We ran HSE on K2Ru2O11P2 (space group No. 155) and found that its total magnetic moment per atom is 0.00 μ_B/atom. When WZrB4 (space group No. 191) is calculated with r²SCAN, the formation energy per atom is -0.56 eV atom⁻¹. When calcium metasilicate-walstromite is calculated with the RPA on two polymorphs, the random-phase approximation (RPA) correction to the energy with respect to the initial structure is 0.0 meV per atom, the RPA relative energy (starting structure as zero) is 0.0 meV per atom and the decrease in energy relative to the starting polymorph on applying the RPA is 0.0 meV per atom. We ran r²SCAN+U on TiFeCu4O6 (space group No. 12) and found that its shear modulus is 38 GPa and its Young's modulus is 102 GPa. We ran r²SCAN on Ca2C (space group No. 12) (NM calculation) and found that its V/N is 26.2 Å³/atom. We ran r²SCAN on manganese(VI) oxide (space group No. 221) and found that its density is 3.76 g/cc, its decomposition energy ΔEd (compound minus competing phases) is 722 meV per atom, its E_coh per atom is 3.71 eV atom⁻¹ and its D(EF) is 1.28 per eV per atom. When Nb2FeCoTe4 (space group No. 156) is calculated with r²SCAN, the maximum magnetic moment on an individual atom is 1.78 μB, the saturation magnetization is 0.00 T and the FM stabilisation energy against the most favourable competing order is -23 meV per magnetic atom. We ran r²SCAN on Fe5CuN4 (space group No. 123) and found that its total magnetic moment per atom is 0.16 μ_B/atom. We ran r²SCAN on ScSiO5B (space group No. 2) (NM calculation) and found that its calculated minimum direct band gap is 5.46 eV. When Li2Si2O5·10H2O (space group No. 5) is calculated with r²SCAN+rVV10, the V/N is 7.4 Å³/atom. We ran r²SCAN+rVV10 on Sn3ZnSb2 (space group No. 119) and found that its K0 is 48 GPa. When Co2Rh (space group P-3m1) is calculated with r²SCAN+rVV10, the V/N is 12.0 Å³/atom. We ran r²SCAN on Ga2CoMn (space group No. 139) and found that its calculated band gap is 0.00 eV. We ran r²SCAN+rVV10 on SnTi2O6 (space group No. 14) and found that its V/N is 10.8 Å³/atom. When K7P3 (space group No. 166) is calculated with HSE06 with spin-orbit coupling, the calculated band gap is 0.51 eV. When CuMn3Po4 (space group No. 111) is calculated with r²SCAN, the formation energy per atom is -0.23 eV atom⁻¹.